DFT results

## CH2C(CH2)NCCH2 adsorbed on Co/Si-terminated CoSi2(110)
rev-vdW-DF2 results
remark: this method missed its lab check
formation energy (against CH4(g), NH3(g) and H2(g)): 4.95 eV

## Cu_i point defect near the SiO₂-on-Si₃N₄ interface, 0.5 Å into the amorphous SiO2 from interface 2, bonded to 2 N + 2 O at charge +2, bonded to 1 N + 1 O + 2 Si at charge -1, Fermi level at the VBM of amorphous Si3N4, against fcc Cu
r²SCAN results
remark: one site in one model; its depth differs with its charge; not checked against measurements
formation energy (charge +1): 0.86 eV

## interstitial C near the Si(001)/Si₄O₅N₂ interface, 0.7 Å into the Si from interface 2, bonded to 1 H + 3 Si at charge +2, bonded to 3 Si at charge -2, Fermi level at the VBM of Si, against graphite
HISS results
remark: one site in one model; includes a wider rearrangement of the stack; its rebonding leaves an atom further out short of a bond; not checked against measurements
formation energy (charge -1): 3.72 eV

## interstitial H near the interface of amorphous SiO2 on β-Ga2O3(-201), 1.6 Å into the amorphous SiO2 from interface 2, bonded to 1 O at charge +1, bonded to 1 Ga at charge -1, Fermi level at the VBM of β-Ga2O3, against H2 molecules
r²SCAN results
remark: one site in one model; not checked against measurements
formation energy (charge -1): 3.03 eV

## CH2CHCC adsorbed on Si/Ti-terminated Ti5Si3(0001)
optB88-vdW//rev-vdW-DF2 results
remark: the same calculation in rev-vdW-DF2 missed its lab check; the program warned about an electronic state
formation energy (against CH4(g) and H2(g)): 3.15 eV

## AlI₂ on η2-CuAl(001) with mixed Al/Cu termination (cell axes ordered b < c < a)
r2SCAN+rVV10//rev-vdW-DF2 results
remark: the same calculation in rev-vdW-DF2 missed its lab check; some starts fell apart, so it may be short-lived
formation energy (against Al(s), HI(g) and H2(g)): -3.50 eV

## cyclo[CCHCHCHCHCH] adsorbed on Si/Ti-terminated C54-TiSi2(131) (axes a < b < c)
rev-vdW-DF2 results
remark: this method missed its lab check
formation energy (against CH4(g) and H2(g)): 5.25 eV

## near-interfacial V_Ge center in a GeO₂-on-Ge(001) stack, 0.9 Å into the Ge from interface 1, at a site bonded to 2 Ge + 2 O, Fermi level at the VBM of Ge, against Ge
HSE results
remark: one site in one model; includes a wider rearrangement of the stack; the carrier is trapped on other atoms nearby; not converged with the cell's size; not checked against measurements
formation energy (charge -1): 2.33 eV

## O-precovered Ru(0001) (9.8 O per nm²) with adsorbed CF, 1.02 nm² cell
RPBE//rev-vdW-DF2 results
remark: the same calculation in rev-vdW-DF2 missed its lab check on clean surfaces
formation energy (against CH4(g), HF(g) and H2(g)): 2.36 eV
change in adsorption energy from the clean surface (positive if weaker): 0.79 eV

## CH adsorbed on Si-terminated TaSi2(10-12) precovered with 15.7 Si per nm², 1.53 nm² cell
r2SCAN+rVV10//rev-vdW-DF2 results
remark: the same calculation in rev-vdW-DF2 missed its lab check on clean surfaces; the surface itself rearranges; the layer rearranges into a higher form than its reference, and a lower one may exist; an adsorbed state may be short-lived; the layer has a lower arrangement that the search missed; the layer is metastable
formation energy (against CH4(g) and H2(g)): 0.66 eV
change in adsorption energy from the clean surface (positive if weaker): -0.11 eV

## atomic H on Cp-precovered Ir(111) (2.5 Cp/nm²), 1.61 nm² cell
r2SCAN+rVV10//rev-vdW-DF2 results
remark: the same calculation in rev-vdW-DF2 missed its lab check on clean surfaces
formation energy (against H2(g)): -0.59 eV

## Rh(CH₂CHCH₂) adsorbed on the I-precovered (3.0 nm⁻²), Al/Rh-terminated RhAl(110) surface, 1.01 nm² cell
r2SCAN+rVV10//rev-vdW-DF2 results
remark: the same calculation in rev-vdW-DF2 missed its lab check on clean surfaces
formation energy (against Rh(s), CH4(g) and H2(g)): 2.56 eV
change in adsorption energy from the clean surface (positive if weaker): -0.59 eV

## TiO(CH₃CH(CH₃)O)2 surface species on (100)-oriented, N/Ti-terminated TiN
rev-vdW-DF2 results
remark: this method missed its lab check
formation energy (against Ti(s), CH4(g), H2O(g) and H2(g)): -1.68 eV

## interstitial H near the interface of Al2O3 on cation-terminated In0.5Ga0.5As(001), 0.1 Å into the amorphous Al2O3 from interface 1, the upper cation-terminated (001) face of In0.5Ga0.5As against Al2O3, bonded to 1 O at charge +1, bonded to 1 O at charge -1, Fermi level at the VBM of In0.5Ga0.5As, against H2 molecules
HISS results
remark: one site in one model; not checked against measurements
formation energy (charge +1): -0.86 eV

## interstitial O in amorphous In-Ga-Zn-O with an In:Ga:Zn atomic ratio of 3:1:2, mean over sites, Fermi level at the conduction band minimum, against ½O2
HSE results
remark: a learned potential made the glass; not checked against measurements, and a related check on crystals missed
formation energy (charge -2): -0.56 eV

## Hf(CH3O)(MeCp)(CH3) adsorbed on Si-terminated HfSi(210) (axes b < c < a)
r2SCAN+rVV10//rev-vdW-DF2 results
remark: the same calculation in rev-vdW-DF2 missed its lab check
formation energy (against Hf(s), CH4(g), H2O(g) and H2(g)): 3.94 eV

## N₂ interstitial in amorphous In-Ga oxide with a cation ratio of In:Ga = 1:5, at a site beside a void where it rests at charge 0 as an N2 molecule, with N bonded to no metal, and N bonded to no metal, Fermi level at the conduction band minimum, against N2 gas
HISS results
remark: a learned potential made the glass; not checked against measurements; without dispersion; one site in one model; includes a lasting rearrangement of the glass
formation energy (charge 0): 0.69 eV

## interstitial O defect in the near-interface region of an amorphous Al₂O₃/bixbyite In₂O₃(001) stack, 0.0 Å into the amorphous Al2O3 from interface 2, bonded to 2 Al + 1 O at charge +2, bonded to 4 In at charge -2, Fermi level at the VBM of bixbyite In2O3, against O2 molecules
HISS results
remark: one site in one model; its depth differs with its charge; not checked against measurements
formation energy (charge -1): 4.88 eV

## interstitial O in amorphous In-Ga-Zn-O with an In:Ga:Zn atomic ratio of 2:1:2, at a site where it rests at charge 0 as a peroxide ion, with O bonded to Ga at 2.12 Å, In at 2.23 Å, and O bonded to Ga at 1.94 Å, Zn at 1.97 Å, Fermi level at the conduction band minimum, against ½O2
DD-PBE0 results
remark: a learned potential made the glass; not checked against measurements, and a related check on crystals missed; a single hole may be bound too weakly; one site in one model; includes a lasting rearrangement of the glass
formation energy (charge -1): 0.15 eV

## Cp adsorbed on Si-terminated Mo5Si3(110)
optB88-vdW//rev-vdW-DF2 results
remark: the same calculation in rev-vdW-DF2 missed its lab check
formation energy (against CH4(g) and H2(g)): 5.18 eV

## P_Si defect near the polar-face SiO₂/4H-SiC interface, 2.3 Å into the amorphous SiO2 from interface 2, the C face, (000-1), of 4H-SiC against SiO2, at a site bonded to 1 C + 3 O, Fermi level at the VBM of 4H-SiC, against black P and Si
HISS results
remark: one site in one model; its depth differs with its charge; not checked against measurements
formation energy (charge +1): 0.02 eV

## N₂ interstitial in amorphous Ga-Zn oxide with a cation ratio of Ga:Zn = 1:2, at a site beside a void where it rests at charge 0 as an N2 molecule, with N bonded to Zn at 2.33 Å, and N bonded to no metal, Fermi level at the conduction band minimum, against N2 gas
DD-PBE0 results
remark: a learned potential made the glass; not checked against measurements; without dispersion; one site in one model
formation energy (charge 0): 0.49 eV

## atomic H adsorbate on Si-terminated IrSi(011), indexed with b < a < c, with a preadsorbed I density of 8.9 per nm², 1.57 nm² cell
r2SCAN+rVV10//rev-vdW-DF2 results
remark: the same calculation in rev-vdW-DF2 missed its lab check on clean surfaces
formation energy (against H2(g)): -0.60 eV
change in adsorption energy from the clean surface (positive if weaker): -0.07 eV

## H interstitial in the interfacial region of Al₂O₃ on In-terminated (001) InAs, 2.1 Å into the InAs from interface 2, the lower cation-terminated (001) face of InAs against Al2O3, bonded to 1 As at charge +1, bonded to 1 In at charge -1, Fermi level at the VBM of InAs, against H2 molecules
HSE results
remark: one site in one model; includes a wider rearrangement of the stack; not converged with the cell's size; not checked against measurements
formation energy (charge +1): -0.19 eV
formation energy (charge -1): 1.19 eV